DFT (r2SCAN) gives Rb3CoC6N6 in No. 14 a first-order pressure coefficient of the electronic gap of 48.7 meV/GPa, a theoretical hydrostatic deformation potential of the gap (dE_g/dlnV) of -0.88 eV, a theoretical volume deformation potential of the minimum direct band gap of -0.90 eV and a hydrostatic bulk modulus of 18.0 GPa.

r2SCAN+U gives Al8FeMg3Si10O36 in No. 5 a first-order pressure coefficient of the electronic gap of -0.4 meV/GPa, a theoretical hydrostatic deformation potential of the gap (dE_g/dlnV) of 0.06 eV, a theoretical volume deformation potential of the minimum direct band gap of 0.04 eV, a logarithmic volume derivative of the magnetic moment of -0.03 and a hydrostatic bulk modulus of 133 GPa.

r2SCAN+U+rVV10 gives CrF4 in No. 15 a first-order pressure coefficient of the electronic gap of -9.8 meV/GPa, a theoretical hydrostatic deformation potential of the gap (dE_g/dlnV) of 0.23 eV, a theoretical volume deformation potential of the minimum direct band gap of 0.31 eV, a logarithmic volume derivative of the magnetic moment of 0.03 and a hydrostatic bulk modulus of 23.6 GPa.

DFT (r2SCAN) predicts that Sr2H3I in P-3m1 has a first-order pressure coefficient of the electronic gap of 31.1 meV/GPa, a theoretical hydrostatic deformation potential of the gap (dE_g/dlnV) of -1.08 eV, a theoretical volume deformation potential of the minimum direct band gap of 0.28 eV and a hydrostatic bulk modulus of 34.7 GPa.

r2SCAN+rVV10 gives CaSr2S3 in No. 71 a first-order pressure coefficient of the electronic gap of -37.7 meV/GPa, a theoretical hydrostatic deformation potential of the gap (dE_g/dlnV) of 2.14 eV, a theoretical volume deformation potential of the minimum direct band gap of 1.65 eV and a hydrostatic bulk modulus of 56.8 GPa.

r2SCAN+U+rVV10 predicts that MnRb2Cl5 in No. 107 has a first-order pressure coefficient of the electronic gap of -28.6 meV/GPa, a theoretical hydrostatic deformation potential of the gap (dE_g/dlnV) of 0.47 eV, a theoretical volume deformation potential of the minimum direct band gap of -0.03 eV, a logarithmic volume derivative of the magnetic moment of 0.07 and a hydrostatic bulk modulus of 16.5 GPa.

r2SCAN+rVV10 gives P3N3Br3F3 in No. 36 a first-order pressure coefficient of the electronic gap of 34.1 meV/GPa, a theoretical hydrostatic deformation potential of the gap (dE_g/dlnV) of -0.37 eV, a theoretical volume deformation potential of the minimum direct band gap of -0.40 eV and a hydrostatic bulk modulus of 10.9 GPa.

r2SCAN+rVV10 predicts that C14H10CdO6 in No. 13 has a first-order pressure coefficient of the electronic gap of -254 meV/GPa, a theoretical hydrostatic deformation potential of the gap (dE_g/dlnV) of 2.75 eV, a theoretical volume deformation potential of the minimum direct band gap of 2.70 eV and a hydrostatic bulk modulus of 10.8 GPa.

r2SCAN+rVV10 gives CH4Co2O7P2 in No. 15 a first-order pressure coefficient of the electronic gap of -12.5 meV/GPa, a theoretical hydrostatic deformation potential of the gap (dE_g/dlnV) of 1.02 eV, a theoretical volume deformation potential of the minimum direct band gap of 1.02 eV, a logarithmic volume derivative of the magnetic moment of 0.02 and a hydrostatic bulk modulus of 81.5 GPa.

DFT (r2SCAN) gives AlCaAsO in No. 186 a first-order pressure coefficient of the electronic gap of -2.1 meV/GPa, a theoretical hydrostatic deformation potential of the gap (dE_g/dlnV) of 0.16 eV, a theoretical volume deformation potential of the minimum direct band gap of -4.49 eV and a hydrostatic bulk modulus of 73.6 GPa.

DFT (r2SCAN) gives Rh2CaO4 in No. 62 a first-order pressure coefficient of the electronic gap of 14.0 meV/GPa, a theoretical hydrostatic deformation potential of the gap (dE_g/dlnV) of -2.82 eV, a theoretical volume deformation potential of the minimum direct band gap of -2.71 eV and a hydrostatic bulk modulus of 202 GPa.

DFT (r2SCAN) gives Sb4O7 in No. 2 a first-order pressure coefficient of the electronic gap of -38.0 meV/GPa, a theoretical hydrostatic deformation potential of the gap (dE_g/dlnV) of 1.70 eV, a theoretical volume deformation potential of the minimum direct band gap of 1.29 eV and a hydrostatic bulk modulus of 44.8 GPa.

DFT (r2SCAN) gives IrLa2NaO6 in No. 14 a first-order pressure coefficient of the electronic gap of -1.4 meV/GPa, a theoretical hydrostatic deformation potential of the gap (dE_g/dlnV) of 0.16 eV, a theoretical volume deformation potential of the minimum direct band gap of 0.40 eV, a logarithmic volume derivative of the magnetic moment of 0.17 and a hydrostatic bulk modulus of 114 GPa.

r2SCAN+rVV10 gives Al2Ca3Sb4 in No. 15 a first-order pressure coefficient of the electronic gap of -53.0 meV/GPa, a theoretical hydrostatic deformation potential of the gap (dE_g/dlnV) of 2.18 eV, a theoretical volume deformation potential of the minimum direct band gap of 2.48 eV and a hydrostatic bulk modulus of 41.2 GPa.

DFT (r2SCAN) gives ScNbO4 in C2/m a first-order pressure coefficient of the electronic gap of 8.4 meV/GPa, a theoretical hydrostatic deformation potential of the gap (dE_g/dlnV) of -1.39 eV and a hydrostatic bulk modulus of 166 GPa.

DFT (r2SCAN) predicts that Pt3Hf3Sb4 in No. 220 has a first-order pressure coefficient of the electronic gap of -0.9 meV/GPa, a theoretical hydrostatic deformation potential of the gap (dE_g/dlnV) of 0.13 eV, a theoretical volume deformation potential of the minimum direct band gap of -1.09 eV and a hydrostatic bulk modulus of 143 GPa.

DFT (r2SCAN) predicts that SmPS4 in No. 142 (remark: 4f levels left out) has a first-order pressure coefficient of the electronic gap of 34.3 meV/GPa, a theoretical hydrostatic deformation potential of the gap (dE_g/dlnV) of -1.44 eV, a theoretical volume deformation potential of the minimum direct band gap of -1.56 eV and a hydrostatic bulk modulus of 41.9 GPa.

r2SCAN+rVV10 gives Ag2BaSe2 in No. 15 a first-order pressure coefficient of the electronic gap of 47.4 meV/GPa, a theoretical hydrostatic deformation potential of the gap (dE_g/dlnV) of -1.99 eV, a theoretical volume deformation potential of the minimum direct band gap of -2.60 eV and a hydrostatic bulk modulus of 42.0 GPa.

DFT (r2SCAN) predicts that Na3SbS4 in No. 217 has a first-order pressure coefficient of the electronic gap of -32.6 meV/GPa, a theoretical hydrostatic deformation potential of the gap (dE_g/dlnV) of 0.81 eV, a theoretical volume deformation potential of the minimum direct band gap of 0.81 eV and a hydrostatic bulk modulus of 24.8 GPa.

r2SCAN+U gives NiTi2O10P2 in No. 14 a first-order pressure coefficient of the electronic gap of -21.4 meV/GPa, a theoretical hydrostatic deformation potential of the gap (dE_g/dlnV) of 2.42 eV, a theoretical volume deformation potential of the minimum direct band gap of 2.45 eV, a logarithmic volume derivative of the magnetic moment of -0.02 and a hydrostatic bulk modulus of 113 GPa.

DFT (r2SCAN) gives Pt2BaS3 in No. 92 a first-order pressure coefficient of the electronic gap of 29.4 meV/GPa, a theoretical hydrostatic deformation potential of the gap (dE_g/dlnV) of -2.11 eV, a theoretical volume deformation potential of the minimum direct band gap of -1.98 eV and a hydrostatic bulk modulus of 71.7 GPa.

r2SCAN+U gives BaMn2(PO4)2 in R-3 a first-order pressure coefficient of the electronic gap of 50.7 meV/GPa, a theoretical hydrostatic deformation potential of the gap (dE_g/dlnV) of -3.13 eV, a theoretical volume deformation potential of the minimum direct band gap of -2.86 eV, a logarithmic volume derivative of the magnetic moment of 0.03 and a hydrostatic bulk modulus of 61.8 GPa.

r2SCAN+rVV10 gives C12H6N18ORb2 in No. 15 a first-order pressure coefficient of the electronic gap of 3.2 meV/GPa, a theoretical hydrostatic deformation potential of the gap (dE_g/dlnV) of -0.06 eV, a theoretical volume deformation potential of the minimum direct band gap of -0.05 eV and a hydrostatic bulk modulus of 18.0 GPa.

DFT (r2SCAN) predicts that RuPtO4 in No. 14 has a first-order pressure coefficient of the electronic gap of 14.6 meV/GPa, a theoretical hydrostatic deformation potential of the gap (dE_g/dlnV) of -3.74 eV, a theoretical volume deformation potential of the minimum direct band gap of -3.61 eV, a logarithmic volume derivative of the magnetic moment of 0.99 and a hydrostatic bulk modulus of 255 GPa.